DFT results

At the DFT (PBEsol) level, Al2Ga2O8Si (space group C2/m) (under uniaxial strain of -0.8% in the [100] direction) shows a unit-cell edge length a of 11.90 angstrom, a lattice parameter b of 2.899 angstrom, a lattice parameter c of 9.188 angstrom, a crystallographic density Dx of 4.510 g/cc, an average nearest-neighbour interatomic distance of 1.815 angstrom and a minimum distance from Al to its nearest neighbors of 1.861 angstrom.

At the DFT (PBEsol) level, CoO6Sr2V (space group P4/mmm) (under 4 GPa) shows a unit-cell edge length a of 3.785 angstrom, a lattice parameter c of 7.471 angstrom, a crystallographic density Dx of 5.913 g/cc, an average nearest-neighbour interatomic distance of 2.014 angstrom and an average Co-site bond length (6 nearest neighbors) of 1.898 angstrom.

At the DFT-LDA level, Cs2PbSnCl6 (space group P4/m) (at 4 GPa) shows a unit-cell edge length a of 7.237 angstrom, a lattice parameter c of 5.471 angstrom, a crystallographic density Dx of 4.662 g/cc, an average nearest-neighbour interatomic distance of 2.793 angstrom and an average Cl-site bond length (2 nearest neighbors) of 2.698 angstrom.

At the DFT (PBE) level, Ni2PdPtSi4 (space group Pm) ((001) biaxial strain, ε = +2.4%) shows a unit-cell edge length a of 5.538 angstrom, a lattice parameter b of 3.531 angstrom, a lattice parameter c of 5.741 angstrom, a crystallographic density Dx of 7.857 g/cc, an average nearest-neighbour interatomic distance of 2.348 angstrom and a minimum distance from Ni to its nearest neighbors of 2.318 angstrom.

At the DFT (PBE) level, Mn6Pt5Ni (space group Pmmm) shows a unit-cell edge length a of 2.916 angstrom, a lattice parameter b of 6.890 angstrom, a lattice parameter c of 8.788 angstrom, a crystallographic density Dx of 12.83 g/cc and an average nearest-neighbour interatomic distance of 2.659 angstrom.

According to PBE+U, MnNi2O6Rb4 (space group C2/m) has a unit-cell edge length a of 9.690 angstrom, a lattice parameter b of 6.468 angstrom, a lattice parameter c of 8.231 angstrom and a lattice angle β of the conventional cell of 91.40 deg.

According to DFT-LDA, Pb2SSe (space group P4/mmm) ((110) biaxial strain, ε = +2.4%) has a unit-cell edge length a of 4.246 angstrom, a lattice parameter c of 6.082 angstrom, a crystallographic density Dx of 7.962 g/cc, an average nearest-neighbour interatomic distance of 2.960 angstrom, a minimum distance from Se to its nearest neighbors of 2.960 angstrom and a distance from selenium to the furthest atom in its first coordination sphere of 3.043 angstrom.

At the DFT (PBE) level, Ba3MnP3 (space group Cmce) shows a unit-cell edge length a of 19.43 angstrom, a lattice parameter b of 6.711 angstrom and a lattice parameter c of 13.03 angstrom.